First-principles data

At the rev-vdW-DF2//r²SCAN+rVV10 level, the reaction O-H* + O-SiH2(NHtBu)* → (O)2SiH2* + tBuNH2 (later ligand exchange; following O-H* + SiH2(NHtBu)2 → O-SiH2(NHtBu)* + tBuNH2; the grafted Si is bonded to one O of the surface) on amorphous SiO2 with a surface OH concentration of 4.1 per nm² (1.45 nm² cell) (remark: not checked against measurements; one patch of a glass that a learned potential made) shows a reaction energy to separated products at the most favourable site found of 0.29 eV.

According to LDA, wurtzite Al0.75Sc0.25N alloyed with Y at 16.7% of the cation sites ((0001) film at +3% biaxial strain, one quasi-random Al28Sc12Y8N48 cell) (remark: the same calculation in r2SCAN+rVV10 missed its lab check) has a high-frequency dielectric constant perpendicular to the c axis of 5.77 and an electronic dielectric constant along [0001] of 6.13.

According to transition-state theory on r²SCAN+rVV10 (no better than guessing on published processes), the initial uptake of HfI4 after the inhibitor 3-hexyne (100 Pa; a full layer wherever it stays) on pristine Cu(111) compared to a-HfO2 with a surface OH density of 6.7 per nm² (precursor at 10 Pa) (remark: this method missed its lab check on sticking probabilities; first steps on ideal surfaces, not a film's selectivity; one patch of a glass that a learned potential made; the limits are for a further step that takes 1 s or no time; this approach missed its lab check on selectivity; uptake on Cu(111) is rough; uptake on HfO2 may be too high) has a lower limit of log10 of the uptake-rate ratio Cu(111)/HfO2 at 250 °C of -6.2, a lower limit of log10 of the uptake-rate ratio Cu(111)/HfO2 at 350 °C of -7.9, an upper bound of log_10(r_Cu(111)/r_HfO2), r = uptake rate, at 250 °C of 0.0 and an upper bound of log_10(r_Cu(111)/r_HfO2), r = uptake rate, at 350 °C of 0.0.

According to ωB97M-V//ωB97X-D3(BJ), the gas-phase dissociation HfCpBr2⁺ → HfBr2 + Cp⁺ (remark: not checked against measurements; spin-contaminated) has a dissociation energy at 0 K of 6.23 eV.

According to LC-ωPBE-D3(BJ)/SMD//B3LYP-D4, Si–Si bond breaking by HF attack on Si(SiH3)(OH)F-SiH3 in water (cluster model for Si) (3 further explicit waters, etchant at 1 mol/L, associative path) (remark: this method missed its lab check) has a ΔGRC relative to isolated reactants (T = 25 °C) of 17.7 kJ mol⁻¹, a ΔG_TS1 vs. isolated reactants (Si–F bond making plus 2 H transfers, T = 25 °C) of 32.5 kJ mol⁻¹, a free energy of intermediate 1 (adduct) at 25 °C with respect to the separated reactants of 25.7 kJ mol⁻¹, a free energy of the second transition state (Si–Si bond breaking) with respect to the isolated reactants at 25 °C of 90.6 kJ mol⁻¹, a ΔG of the second intermediate vs. separated reactants (bond broken, new group bound to the center, 25 °C) of 75.9 kJ mol⁻¹ and a ΔG of the product complex vs. separated reactants (25 °C) of -96.1 kJ mol⁻¹.

According to r²SCAN+rVV10, a 180° domain wall lying on (11-20) in R3c LiNb0.750Ta0.250O3 (the Y wall, one random arrangement of 220 sites) (remark: not checked against measurements) has a γDW of 148 mJ/m² and a mean Eb for domain wall motion by one step, wall kept flat of 34 mJ/m².

At the transition-state theory on optB88-vdW//r²SCAN+rVV10 level, the reaction N-H* + LaCp3 → N-La(C5H5)2* + CpH (LaCp3 = tris(cyclopentadienyl)lanthanum) on a-Si3N4 with 4.3 NH2/nm² and 4.3 NH/nm² (1.16 nm² cell, gas at 10 Pa) (remark: not checked against measurements; its edge-sharing tetrahedra may be unusually reactive; one patch of a glass that a learned potential made; the slab has a lower form) shows an EA (Arrhenius) for volatile product desorption at 250 °C of 0.54 eV and a log10 k in s⁻¹ for the product desorption step at 250 °C of 11.4.

At the HSE06 ΔSCF on r²SCAN+rVV10 geometries level, a Si atom (bonded to 3 H and N, and to O of the surface) of intact adsorbed trisilylamine on clean (0001)-oriented α-Al2O3 surface (coverage 0.73 per nm²) (remark: its lab check passed, but had no case like this; at best metastable, as a reacted form is lower) shows a Si 2p3/2 binding energy (referenced to the vacuum level of the adsorbate-free surface, calibrated to one measured line) of 107.06 eV.

According to r²SCAN-D4/SMD//B3LYP-D4, the aqueous cleavage of the Ge-Si bond of Ge(OSiH3)(SiH3)2-SiH3 (a cluster model of SiGe under its native oxide) by water (3 further explicit waters, in pure water, direct path with no adduct) (remark: this method missed its lab check; ωB97M-V's barriers for Ge and SiGe are far above those from measured etch rates) has a Gibbs free energy of activation ΔG‡ at 25 °C for the greatest climb from the reactants or any previously reached minimum of 157.6 kJ mol⁻¹ and a log10 of the Eyring rate constant per bond (s⁻¹) in pure water at 25 °C of -14.8.

According to r²SCAN on r²SCAN+rVV10 geometries, the reaction Si-O + H2O → Si-OH + H-O of one molecule with one Si-O bond in non-crystalline Na2Si2O5 (at one 1.67 Å bond picked for a low product, with the attacked Si bonded to 4 O, and the leaving O to 2 Si and 1 Na at angles of 92° and 150° to the bond) (remark: the same calculation in r2SCAN+rVV10 missed its lab check on reaction energies; a learned potential made the glass; other bonds change too; the search is unsure in glasses with a metal) has an E(product) − E(empty glass) − E(free molecule) of -1.24 eV.

According to ωB97M-V/SMD//B3LYP-D4 with no outer waters, the [Ni(H2O)6]3+ cation in aqueous media (octahedral, doublet) has a Ni–Ow Wiberg bond index (min) of 0.21 and a maximum Ni–OH₂ Wiberg bond index of 0.37.

According to r²SCAN+rVV10, I-covered Al(110) at a coverage of 6.7 I atoms/nm², starting from the clean surface (0.90 nm² cell) (remark: from a provisional projection) has a bond-averaged I-Al ICOHP for added I atoms with Al coordination number 1 of -5.10 eV and an average I–Al ICOBI of added I atoms coordinated to 1 Al of 0.83.